DFT results

crystal; symmetry; case; functional; remark; result
Ac2SnAt2; -; As atom occupying a Sn lattice site in a sheet, on 1 of 7 sublattice sites; HISS; doubtful: the k-mesh, or the interpolation on it, may be too coarse; "total magnetic moment per cell 1 Bohr magnetons; maximum local spin moment 0.046 Bohr magnetons"
Ba3LaTi4O12; P4/mmm, tetragonal; -; GGA-PBEsol; -; "lattice parameter along the a axis 5.598 Å; length of lattice vector c 7.886 Å"